Ti2CN (I41/amd), Mg migration by the vacancy mechanism, an ordered alloy, on Ti's site, paired with a vacancy of Ti; PBEsol on r2SCAN geometries (remark: not checked against measurements); solute–vacancy binding enthalpy at 0 K (positive when the pair is bound): -0.06 eV
breaking of the Sc-O bond in a cluster model of Sc$_{2}$O$_{3}$, ScF$_{2}$(H$_{2}$O)-OSc(OH)$_{2}$(H$_{2}$O), on reaction with H$_{3}$PO$_{4}$ in the aqueous phase, explicit solvation by 3 further H2O, 1 mol dm⁻³ etchant, mechanism in which the metal first coordinates the new ligand; r2SCAN-D4/SMD//B3LYP-D4 (remark: this method missed its lab check; the metal has fewer neighbors than in many solids, so may react far more easily than its film; the metal may hold too few waters; ωB97M-V's barriers on metals are below measured ones; forms with a further bridge, which can be much lower, were left out); ΔG‡(25 °C, largest rise from reactants or any earlier minimum): 39.3 kJ/mol; log10 of the pseudo-first-order Eyring rate constant per bond in s⁻¹ at 25 °C and 1 mol/L etchant: 5.9
monoclinic gallium(III) oxide, Re on the Ga site, charge +3, spin 1/2, on the Ga site with 6 O at a mean 2.00 Å, about Cs symmetry, nucleus: Ga with 6 O at 1.89 to 2.16 Å, 3.17 Å from the atom with the most spin, mean of 2 alike; DD-PBE0 on HSE06 geometries; nuclear quadrupole coupling constant (NQCC) of gallium-69: 18.6 MHz; Voronoi atomic spin population ρ: 0.012 electrons
zincite (zinc(II) oxide), Tc on the Zn site, overall spin moment 2 μB when the defect charge is +3, 1 μB when it is +2; HISS (remark: the spin is unsure; such values missed their lab check); full width at half maximum of the emission band at 0 K for electron capture at charge +3: 0.50 eV; emission bandwidth at 0 K for hole capture by a center of charge +2: 0.47 eV
pristine Rh(111), ordered monolayer of the thiol C6H5F9S (R-SH → RS* + ½ H2, R = 1H,1H,2H,2H-perfluorohexyl), surface density 2.68 molecules per nm², 1 in each cell; BEEF-vdW on rev-vdW-DF2 geometries (remark: not checked against measurements); energy change per molecule on reaction of the gas with the uncoated surface (negative if energy is released): -2.02 eV; WF of the uncoated surface: 5.36 eV
pristine Cu(111), N atom (bonded to 2 C and Hf, and to Cu of the surface; one of 2 alike) of intact adsorbed Hf(NEtMe)4, adsorption density 0.67 nm⁻²; r2SCAN ΔSCF on r2SCAN+rVV10 geometries (remark: its lab check passed, but had no case like this); E$_{B}$(N 1s) (E$_{F}$ = 0, calibrated to one experimental line): 398.12 eV
face-centered cubic elemental silver, vacancy–Nb defect pair ($\mathrm{V_{Ag}}$–$\mathrm{Nb_{Ag}}$), ground-state configuration along the migration path; RPBE; local moment of the impurity atom: 1.6 Bohr magnetons; difference in total spin moment between the defective and perfect supercells, M(defect) − M(perfect): 2.5 Bohr magnetons
quartz (silicon dioxide) (P3$_{2}$21), O–Zr defect pair ($\mathrm{O_{i}}$–$\mathrm{Zr_{Si}}$), lowest-energy configuration for each charge state; DD-r2SCAN (remark: not checked against measurements); P$_{min}$ (q = 0), lowest principal value of the elastic dipole tensor P$_{ij}$ (P > 0 for expansion): 2.8 eV; intermediate principal elastic dipole component, charge 0 (sign convention: positive = expansive): 8.5 eV; P$_{1}$ in the 0 charge state (elastic dipole principal values ordered P$_{1}$ ≥ P$_{2}$ ≥ P$_{3}$, positive for dilatation of the crystal): 10.8 eV
gas-phase abstraction by CH$_{3}$ from Ru(cymene)(chd), giving Ru(cyclo[C(C(CH$_{3}$)$_{2}$)CHCHC(CH$_{3}$)CHCH])(chd) and CH$_{4}$, chd: 1,3-cyclohexadiene, cymene: p-cymene; ωB97X-D3(BJ); r(C–H) of the reacting bond in the first reactant: 1.10 Å; Mayer bond order of the reacting C-H bond in the first reactant: 0.92; Hirshfeld partial charge on the Ru atom of the first reactant: 0.32 e; Hirshfeld atomic charge of the carbon at the reaction centre in the first reactant: -0.03 e
Ge(110) whose top-layer Ge atoms each carry one H, etch step (*Ge)(*GeH)2Ge• + HCl(g) → (*Ge)(*GeH)2GeCl + H(g) (the dangling bond taking Cl from HCl), cell area 1.36 nm²; r2SCAN+rVV10; ZPE correction to the adsorption energy before reaction: 0.02 eV; zero-point energy correction to the reaction energy, from separated reactants to separated products: -0.15 eV
O-vacancy defect near the interface of an amorphous HfO$_{2}$ film on amorphous SiO$_{2}$, 2.0 Å into the amorphous HfO2 from interface 2, total charge +1, reaction: H in the O vacancy → the vacancy + H on a nearby anion; HSE06 (remark: one path at one site in one model; not checked against measurements); forward energy barrier: 3.23 eV; E$_{TS}$ − E$_{FS}$: 0.78 eV; ΔE = E$_{final}$ − E$_{initial}$: 2.45 eV
O vacancy with added H near the interface of amorphous Al$_{2}$O$_{3}$ on SnO(001), distance from interface 1 into the SnO: 2.7 Å; HSE06+D3(BJ) (remark: one site in one model; the passivant doesn't stay bonded at the defect); total spin magnetisation in charge state +2: 1 Bohr magnetons; closest-neighbor bond length of the H atom, to O, charge state +2: 0.968 Å; atomic charge of H in the intrinsic atomic orbital basis, charge state +2: 0.38 e; Hirshfeld spin moment of the Sn atom carrying the most spin, charge state +2: 0.32 Bohr magnetons
Si(111) whose top-layer Si atoms each carry one Br, etch step (*Si)3SiBr + Cl(g) → Si-Cl-Si, with the radical bridging the two atoms whose bond has parted (Cl• breaking the Si-Si back bond), cell area 1.15 nm²; HSE06-D3(BJ)//r2SCAN+rVV10 with a ωB97M-V cluster correction (remark: r2SCAN+rVV10 missed its lab check on barriers; a higher saddle may lie on the way; a lower path may exist; any barrier to the etchant's arrival is left out; semilocal DFT tends to lower or remove radicals' barriers; the saddle covers only a later part of the step; the saddle covers only part of the step); E$_{a}$,reverse relative to an intermediate: 0.26 eV
amorphous ternary oxide containing indium and zinc in a mole ratio of 5 to 1, In atom (bonded to 5 O at 2.10 to 2.23 Å), quenched, defect-free, sample ID 3; LAK on r2SCAN geometries (remark: such values missed their lab check, which had only other elements; a learned potential made the glass); QCC C_Q for In-115: 136 MHz
baddeleyite-type hafnia, Zr–La defect pair ($\mathrm{Zr_{Hf}}$–$\mathrm{La_{Hf}}$), overall spin moment 3 μB when the defect charge is +2, 2 μB when it is +1; HISS (remark: the host also self-traps holes; from an extrapolated curve; such barriers missed their lab check, and real ones can be far lower); classical hole capture barrier at charge +1 from the configuration coordinate diagram: 0.07 eV; hole capture barrier from Marcus theory (initial charge state +1): 0.08 eV
the reaction Ni(acac)2(g) + 2 SiH2Cl2(g) → NiSi(s) + 2 Hacac(g) + SiCl2(g) + 2 HCl(g), Hacac: acetylacetone (enol), acac: acetylacetonate; CCSD(T) with measured sublimation enthalpies and rev-vdW-DF2's formation energy of the solid; reaction enthalpy at 298 K: 1.69 eV
scission of the germanium–oxygen bond in Ge(OH)$_{3}$-OSiH$_{3}$ (a molecular model for the oxide of SiGe) by H$_{3}$PO$_{4}$ in water, with 2 extra explicit water molecules and 1 M etchant, via an associative route; LC-ωPBE-D3(BJ)/SMD//B3LYP-D4 (remark: this method missed its lab check; in ωB97M-V/SMD it lies below a neighboring minimum, so is no barrier from that side); Gibbs free energy of the second transition state (H transfer) relative to the separated reactants at 25 °C: 33.3 kJ/mol
ScAl (Pm$\bar{3}$m), vacancy-mediated Sc self-diffusion, self-diffusion, X-rich limits taken at the pure elements or where vacancies form spontaneously, without other compounds of the system; PBEsol on r2SCAN geometries (remark: the same calculation in r2SCAN missed its lab check; the whole cell distorts, so it may depend on the cell's size; an upper bound; diffusion in real samples may be far faster); activation energy of diffusion with equilibrium vacancies, Sc-rich: 2.84 eV; activation energy of diffusion with equilibrium vacancies, Al-rich: 1.91 eV
Al2SbAs (P-4m2), Bi on Sb's site, an ordered alloy, with the pure elements as reservoirs; r2SCAN+rVV10 with HSE06 band edges (remark: not checked against measurements); E$_{form}$ (E$_{F}$ at midgap): 0.65 eV; thermodynamically stable charge state at E$_{F}$ = E$_{VBM}$ + E$_{g}$/2: 0.00 e
arsenic selenide (C2/m), Au on the As site, Wyckoff position 4i, 3-fold coordinated by Se, average bond length 2.47 Å; HSE06 (remark: a lower state may be missing; this method missed its lab check); lowest stable defect charge state: -2 e
Ta(NH$_{2}$)$_{2}$Cl$_{3}$ + NH$_{3}$ → Ta(NH$_{2}$)$_{3}$Cl$_{2}$ + HCl (gas-phase protonolysis); transition-state theory with Eckart tunneling on PBE0-D3(BJ)//ωB97X-D3(BJ) (remark: the same calculation in ωB97M-V missed its lab check on rates); decadic logarithm of the reaction rate constant in cm³ per molecule per second at 100 °C in the high-pressure limit: -18.1; decadic logarithm of the reaction rate constant in cm³ per molecule per second at 200 °C in the high-pressure limit: -17.0; decadic logarithm of the reaction rate constant in cm³ per molecule per second at 300 °C in the high-pressure limit: -16.3; decadic logarithm of the reaction rate constant in cm³ per molecule per second at 400 °C in the high-pressure limit: -15.9
gaseous TiCl3(dmp), name: trichloro(3-dimethylaminopropyl)titanium; binary-encounter-Bethe (BEB) theory on G0W0 levels//ωB97X-D3(BJ) (remark: not checked against measurements); maximum total electron ionization cross section σ$_{max}$: 30.8 Å²; electron energy at the peak of the ionisation cross section: 72 eV
reaction SiH$_{3}$CH$_{3}$* → SiH$_{2}$CH$_{3}$* + H* on Ni-terminated δ-Ni$_{2}$Si(100) (axes b < a < c) precovered with 2.9 PF$_{3}$ per nm², A = 1.05 nm²; optB88-vdW//rev-vdW-DF2 (remark: the same calculation in rev-vdW-DF2 missed its lab check on clean surfaces' barriers; it may split as it lands; the layer rearranges into a higher form than its reference, and a lower one may exist); E$_{a}$ from the adsorbed reactant: 0.29 eV
amorphous gallium zinc oxide (2:1 Ga:Zn) with one O replaced by N, O site originally coordinated by two Ga at 1.82 and 1.95 Å and one Zn at 1.98 Å; HSE06 (relaxed in HSE06) (remark: a learned potential made the glass; not checked against measurements, and a related check on crystals missed; one site in one model); (+1/0) thermodynamic transition level below the conduction band edge: 1.01 eV; (0/−1) thermodynamic transition level below the conduction band edge: 0.79 eV; (+1/−1) thermodynamic transition level above the valence band edge: 2.33 eV; (+1/0) thermodynamic transition level above the valence band edge: 2.22 eV; (0/−1) thermodynamic transition level above the valence band edge: 2.44 eV